Calculated properties

HSE06 hybrid DFT predicts that the (100) face of RbTl2F7 (rubidium thallium fluoride) [Cmmm] (film thickness 10.3 Å) has a mean nearest-neighbour distance of 2.239 Å, a geometric slab thickness excluding atomic radii of 9.679 Å and a shortest interatomic distance d_min of 2.060 Å.
r2SCAN meta-GGA predicts that the (100) surface of Ti4CrGa3 [I4/mmm] (6.4 Å film) has a mean nearest-neighbour distance of 2.615 Å, a geometric slab thickness excluding atomic radii of 4.683 Å and a shortest interatomic distance d_min of 2.478 Å.
DFT (PBEsol) predicts that a (001) film of Hf2Ta3 (about 9 Å thick ({433} on the underlying cubic axes), with Sc for the outermost Hf) has a mean nearest-neighbour distance of 2.740 Å, a z_max − z_min of the atomic positions of 8.165 Å and a distance from a substituted site to the nearest host atom in the film of 2.883 Å.
r2SCAN+D3(BJ) gives a freestanding sheet of HfZrS2Se2 [Pm] (1-layer slab) a mean nearest-neighbour distance of 2.591 Å, a z_max − z_min of the atomic positions of 3.030 Å, a lattice parameter a of 3.720 Å and a b lattice parameter of 12.87 Å.
r2SCAN meta-GGA predicts that the (111) face of L12 Co3Pd (film thickness 6.2 Å) has a mean nearest-neighbour distance of 2.485 Å, a geometric slab thickness excluding atomic radii of 4.445 Å and a shortest interatomic distance d_min of 2.455 Å.
r2SCAN meta-GGA predicts that the (010) surface of HfZr3N2 [Amm2] (7.6 Å film) has a mean nearest-neighbour distance of 2.217 Å, a geometric slab thickness excluding atomic radii of 6.585 Å and a shortest interatomic distance d_min of 2.181 Å.
r2SCAN meta-GGA predicts that the (101) surface of SrSc2In3 [P4/mmm] (3.5 Å film) has a mean nearest-neighbour distance of 2.995 Å, a geometric slab thickness excluding atomic radii of 2.003 Å and a shortest interatomic distance d_min of 2.915 Å.
r2SCAN meta-GGA gives the (100) face of LaCo2AsN [Cmcm] (film thickness 5.6 Å) a mean nearest-neighbour distance of 2.071 Å, a geometric slab thickness excluding atomic radii of 3.919 Å and a shortest interatomic distance d_min of 1.746 Å.
r2SCAN meta-GGA gives the (100) surface of AgInSn3 [C2/m] (9.2 Å film) a mean nearest-neighbour distance of 2.869 Å, a geometric slab thickness excluding atomic radii of 7.915 Å and a shortest interatomic distance d_min of 2.838 Å.
DFT (PBEsol) predicts that the (110) face of Sc-Mn-Rh compound ScMnRh2 [Fm-3m] (film thickness 8.7 Å) has a mean nearest-neighbour distance of 2.616 Å, a geometric slab thickness excluding atomic radii of 6.814 Å and a shortest interatomic distance d_min of 2.566 Å.
DFT (PBEsol) predicts that the (100) face of Zr3Cr2N5 (zirconium chromium nitride) [C2/m] (film thickness 8.8 Å) has a mean nearest-neighbour distance of 2.057 Å, a geometric slab thickness excluding atomic radii of 7.685 Å and a shortest interatomic distance d_min of 1.960 Å.
r2SCAN meta-GGA predicts that the (110) surface of zinc-blende AlAs [F-43m] (6.0 Å film) has a mean nearest-neighbour distance of 2.435 Å, a geometric slab thickness excluding atomic radii of 4.435 Å and a shortest interatomic distance d_min of 2.419 Å.